{"formula": "GaBP2", "sg": "P3m1", "case": "+2.4% (10-10) biaxial strain", "xc": "PBEsol on HSE06 bands + spin-orbit coupling", "remark": "doubtful", "mobility of electrons along the normal to the strained plane at T = 300 K [cm²/(V s)]": 342.2}
{"formula": "Ge2Si", "sg": "P-3m1", "case": "+0.75% (0001) biaxial strain", "xc": "PBEsol on HSE06 bands + spin-orbit coupling", "mobility of electrons along the normal to the strained plane at T = 300 K [cm²/(V s)]": 575.3}
{"formula": "GeC", "sg": "R-3m", "case": "+1.5% (10-10) biaxial strain", "xc": "PBEsol on HSE06 bands + spin-orbit coupling", "mobility of electrons along the normal to the strained plane at T = 300 K [cm²/(V s)]": 370.8}
{"formula": "GeSi3", "sg": "P3m1", "case": "+2.4% biaxial strain in the (0001) plane", "xc": "PBEsol on HSE06 bands + spin-orbit coupling", "remark": "doubtful", "mobility of electrons along the normal to the strained plane at T = 300 K [cm²/(V s)]": 173.0, "isotropically averaged hole mobility (T = 300 K) [cm²/(V s)]": 1979, "average hole mobility in the strained plane at 300 K [cm²/(V s)]": 2298, "out-of-plane hole mobility at 300 K (normal to the strain plane) [cm²/(V s)]": 1343}
{"formula": "InAlP2", "sg": "P-4m2", "case": "+1.5% biaxial strain in the (110) plane", "xc": "PBEsol on HSE06 bands + spin-orbit coupling", "remark": "doubtful", "mobility of electrons along the normal to the strained plane at T = 300 K [cm²/(V s)]": 148.6, "observed": "Al0.5In0.5P (alloy, F-43m): electron mobility 400 cm²/(V s) (1e+17 carriers per cm³, 300 K, n-type, Se-doped)"}
{"formula": "pseudocubic Si3P4", "sg": "P-43m", "case": "-1.5% biaxial strain in the (110) plane", "xc": "PBEsol on HSE06 bands + spin-orbit coupling", "mobility of electrons along the normal to the strained plane at T = 300 K [cm²/(V s)]": 614.8, "isotropically averaged hole mobility (T = 300 K) [cm²/(V s)]": 224.4, "average hole mobility in the strained plane at 300 K [cm²/(V s)]": 290.4, "out-of-plane hole mobility at 300 K (normal to the strain plane) [cm²/(V s)]": 92.37}